Calculated properties

Q: What does DFT (PBEsol) give for P substituting for Si at the coincidence interface of C54 TiSi2(001) with Ru(0001) (interface of 1:3 surface cells with one solute atom in each 0.79 nm², lattices rotated 29.9° relative to each other, Ru strain components 2% and 1.4%, shortest cell edge a and longest c) (remark: not checked against measurements; an idealized interface, with no sites tried inside the Ru)?
A: The segregation energy from a substitutional site in bulk TiSi2 (negative if bound) (most stable site) is -0.04 eV.

Task: estimate the r2SCAN meta-GGA result for Cl substituting for Ti at the coherent interface of C54 TiSi2(001) with O-terminated α-quartz SiO2(0001) (substituting on the most open Ti site, one solute atom per 0.59 nm², matched at 1:1 surface cells, rotated by 0.1°, SiO2 strained by -2.9% and -3.4%, with a the shortest axis and c the longest) (remark: not checked against measurements; an idealized interface, with no sites tried inside the SiO2; may not be fully relaxed; the solute relaxes over 1 Å off that site).
Answer: segregation energy from a substitutional site in bulk TiSi2 (negative if bound) -4.29 eV

Task: estimate the r2SCAN meta-GGA result for substitutional P on Ti sites at the (131) twin boundary of C54-TiSi2 (Ti-site substitution at a distance of 0.4 Å from the boundary plane, 0.73 nm² per solute atom, lattice parameters ordered a < b < c) (remark: not checked against measurements).
Answer: segregation energy from a substitutional site in bulk TiSi2 (negative if bound) -0.10 eV

Q: What does r2SCAN meta-GGA give for Cl substituting for Ti at the metastable form of the coincidence interface of C54 TiSi2(001) with N-terminated wurtzite AlN(000-1) (0.79 nm² per solute atom, 4:9 coincidence of surface unit cells, 0.1° in-plane rotation, strain in AlN of 2.5% and 1.9%, a-axis shortest and c-axis longest) (remark: not checked against measurements; an idealized interface, with no sites tried inside the AlN; the clean interface may be only metastable)?
A: The segregation energy from a substitutional site in bulk TiSi2 (negative if bound) (most stable site) is -4.25 eV.

Q: What does r2SCAN meta-GGA give for P substituting for Ti at the coincidence interface of C54 TiSi2(001) with Si-terminated 3C-SiC(111) (substituting for Ti 0.9 Å from the interface plane, one solute atom per 0.59 nm², matched at 3:7 surface cells, rotated by 10.7°, SiC strained by 1.6% and 1%, with a the shortest axis and c the longest) (remark: not checked against measurements; an idealized interface, with no sites tried inside the SiC; the two sides sheared, so it depends on the coverage; the solute relaxes over 1 Å off that site)?
A: The segregation energy from a substitutional site in bulk TiSi2 (negative if bound) is -2.46 eV.

Task: estimate the DFT (PBEsol) result for Al substituting for Ti at the coincidence interface of C54 TiSi2(001) with Ta-terminated WC-type TaN(0001) (1.38 nm² per solute atom, 7:19 coincidence of surface unit cells, 4.2° in-plane rotation, strain in TaN of -1.2% and -1.8%, a-axis shortest and c-axis longest) (remark: not checked against measurements; an idealized interface, with no sites tried inside the TaN).
Answer: segregation energy from a substitutional site in bulk TiSi2 (negative if bound) (most stable site) -1.88 eV